Computed values

Q: What does r2SCAN meta-GGA give for the (110) surface of Ta3VW4 (space group P4/mmm) (11.2 Å film)?
A: The mean nearest-neighbour (NN) spacing is 2.691 Å, the geometric slab thickness excluding atomic radii is 9.048 Å and the minimum atomic pair distance r_min is 2.538 Å.

Task: estimate the DFT (PBEsol) result for a neutral Cr interstitial in monoclinic AgCrTiS4 (space group P2/m, monoclinic) (28-atom simulation cell) (remark: doubtful: the moment doesn't fit the electron count, so bands are partly filled on this k-mesh).
Answer: net spin magnetic moment per cell 14.18 μB and largest local spin magnetic moment μ_spin 3.190 μB

Task: estimate the PBEsol+U result for trigonal Cs2LiMnH6 (space group P-3m1, trigonal).
Answer: largest local spin magnetic moment μ_spin 2.707 μB

Task: estimate the r2SCAN meta-GGA result for tetragonal NbNiAl2 (110) (space group P4/mmm, tetragonal) (d_slab = 6.0 Å).
Answer: electronic DOS in a window of about ±0.2 eV centered on the Fermi energy 0.651 states/eV per atom

Q: What does HSE06 hybrid DFT give for a neutral Al-on-Sc antisite (site 2 of 4) in YSc4AlN6 (space group Pm) (24-atom cell, from the pure elements) (remark: doubtful: it includes the strain energy of another functional's geometry)?
A: The defect formation enthalpy ΔH_f is 2.21 eV.

Task: estimate the DFT-LDA result for the (010) surface of InGa3AlP5 (space group Cm) (3.9 Å film).
Answer: conduction band minimum below the vacuum level 3.94 eV

Q: What does PET-MAD-S 1.6 (machine-learned potential) give for orthorhombic Sr3In2Sn2 (space group Immm, orthorhombic)?
A: The formation energy per atom is -0.69 eV/atom.

Q: What does HSE06 hybrid DFT give for Hf substituting for Ti in tetragonal Ti2GeO6 (space group P4_2/mnm, tetragonal) (1 in every 8 substituted)?
A: The calculated largest energy gap near the Fermi level is 3.111 eV and the calculated ε(lowest unoccupied) − ε(highest occupied) is 3.111 eV.

Task: estimate the HSE06 hybrid DFT result for trigonal SrRuNiO6 (space group P312, trigonal).
Answer: electronic DOS in a window of about ±0.2 eV centered on the Fermi energy 0.267 states/eV per atom, spin polarisation in the vicinity of the Fermi level 100 % and largest local spin magnetic moment μ_spin 1.291 μB

Q: What does HSE06 hybrid DFT give for Na substituting for W in monoclinic zinc tungstate (1 in every 4 substituted)?
A: The calculated largest energy gap near the Fermi level is 2.402 eV, the calculated ε(lowest unoccupied) − ε(highest occupied) is 2.402 eV, the net spin magnetic moment per cell is 5 μB and the largest local spin magnetic moment μ_spin is 0.865 μB.

Task: estimate the DFT-LDA result for orthorhombic Y2CuSe (100) (space group Cmcm, orthorhombic) (d_slab = 3.9 Å).
Answer: work function φ 3.12 eV

Q: What does DFT-LDA give for a neutral As interstitial in rhombohedral In3AlAs4 (space group R3m, rhombohedral) (48-atom simulation cell) (remark: doubtful)?
A: The net spin magnetic moment per cell is 0.487 μB and the largest local spin magnetic moment μ_spin is 0.052 μB.

Q: What does HSE06 hybrid DFT give for a neutral missing Sn atom (site 1 of 3) in triclinic Pb2Sn3HgS6 (space group P1, triclinic) (36-atom simulation cell)?
A: The calculated largest energy gap near the Fermi level is 0.682 eV and the calculated ε(lowest unoccupied) − ε(highest occupied) is 0.682 eV.

Task: estimate the TM result for Si substituting for Ge in BaMg2AgGe (space group I4mm) (1 in 5).
Answer: electronic DOS in a window of about ±0.4 eV centered on the Fermi energy 0.457 states/eV per atom

Task: estimate the OFR2 result for Y2Rh2Zn (space group Immm) (remark: doubtful: it includes the strain energy of another functional's geometry).
Answer: formation energy per atom -0.77 eV/atom

Q: What does r2SCAN meta-GGA give for a thin (101)-oriented layer of Nb4CrSi3 (around 9 angstroms thick, outermost niobium swapped out for vanadium)?
A: The work function φ is 4.38 eV.

Q: What does DFT (PBEsol) give for rhombohedral Y2Pd6B (space group R-3m, rhombohedral)?
A: The mean atomic volume is 15.8 Å³ per atom.

Task: estimate the DFT (PBEsol) result for In3Ga3Al2P2As6 (space group C2).
Answer: formation energy per atom -0.31 eV/atom

Task: estimate the OFR2 result for Ge substituting for Al in hexagonal aluminum diboride (space group P6/mmm, hexagonal) (1 in every 8 substituted).
Answer: electronic DOS in a window of about ±0.4 eV centered on the Fermi energy 0.127 states/eV per atom

Q: What does DFT-LDA give for a sheet of TaPtS2Se2 (space group Cm) (2 layers) (remark: doubtful)?
A: The work function φ is 5.01 eV.

Task: estimate the r2SCAN meta-GGA result for monoclinic Cd3Se2Te (010) (space group Cc, monoclinic) (d_slab = 7.6 Å).
Answer: conduction band minimum below the vacuum level 4.07 eV

Task: estimate the HSE06 hybrid DFT result for the (010) surface of Ba2Y2O5 (space group C2/m) (4.3 Å film).
Answer: ionization energy 4.41 eV

Q: What does HSE06 hybrid DFT give for rhombohedral Ba2AuO2F (space group R-3m, rhombohedral)?
A: The C44 is 11.92 GPa, the ν (Hill average) is 0.382, the polycrystalline longitudinal elastic wave velocity v_l is 3.128 km s⁻¹, the transverse wave speed c_T in a polycrystalline solid is 1.366 km s⁻¹ and the θ_D^el is 162.1 K.

Q: What does HSE06 hybrid DFT give for P substituting for As (9-fold site) in hexagonal CaPd6As4 (space group P-6m2, hexagonal) (1 in every 12 substituted) (remark: doubtful: it includes the strain energy of another functional's geometry)?
A: The energy of substitution is -0.06 eV.